First-principles data

[GGA-PBEsol] CuAlSn2O6 (space group Pmm2): cell volume per atom = 11.6 Å3/atom